DFT results

Calculations on Ru thermal ALD on Ru(0001) with Ru(chd)(CO)3 as the precursor and (CH3)2NNH2 as the co-reactant (doses: 10 Pa for 2 s then 100 Pa for 10 s, with 5 s purges, chd: 1,3-cyclohexadiene) with a mean-field microkinetic model on RPBE//rev-vdW-DF2 (worse than guessing on published processes) (remark: this model missed its lab check; the model has no sink for the precursor's carbon, so any that stays limits growth; unlimited, CVD-like growth from an endless supply of gas) yield a net Ru growth per cycle (400 °C) of 18000 atoms/nm².